{"compound": "4H-silicon carbide", "system": "Be_Si, h configuration on the Si sublattice, M(q = -1) = 1 μ_B, M(q = -2) = 0 μ_B", "method": "DFT-HSE06", "remark": "such values missed their lab check", "Franck–Condon shift d_FC in charge state -1, from the geometry of charge state -2 [eV]": 0.50, "S_HR in charge state -1, from the geometry of charge state -2": 8.4, "effective vibrational energy ħΩ of the charge -1 state along the -1/-2 configuration coordinate [meV]": 54, "Franck–Condon shift d_FC in charge state -2, from the geometry of charge state -1 [eV]": 0.73, "S_HR in charge state -2, from the geometry of charge state -1": 9.4, "effective vibrational energy ħΩ of the charge -2 state along the -1/-2 configuration coordinate [meV]": 74}
{"compound": "an isolated pair of neutral Al and As atoms", "system": "lowest electronic state found, positive if the As end is positive", "method": "scalar-relativistic r2SCAN", "μ(R = 0.5 Å) [D]": 2.18, "μ(R = 0.6 Å) [D]": 1.39, "μ(R = 0.7 Å) [D]": 0.55, "μ(R = 0.8 Å) [D]": 0.04, "μ(R = 0.9 Å) [D]": -0.31, "μ(R = 1 Å) [D]": -0.57}
{"compound": "threefold-coordinated Ge defect (bonded to three Ge) to which Cl is added, near the interface of Al₂O₃ on (001)-oriented Ge", "system": "0.5 Å from the bottom Al₂O₃/Ge(001) interface (interface 2), on the Ge side", "method": "HISS", "remark": "one site in one model; the site was built around H, so may be tight; a lower structure may be missing; not checked against measurements", "passivation reaction energy referenced to molecular Cl₂ (E_F at Ge mid-gap, negative = exothermic) [eV]": -1.35, "passivation energy with HCl, releasing 1/2 H₂ (negative if exothermic, Fermi level at Ge midgap) [eV]": -0.33}
{"compound": "LaF3(0001)", "system": "reaction La(CH3COO)2* + F* + CH3COOH(g) → La(CH3COO)3* + HF(g) at a top La atom (originally bonded to 9 F), 1.33 nm² cell", "method": "r2SCAN+rVV10", "remark": "not checked against measurements", "reaction energy of ligand uptake [eV]": -0.08}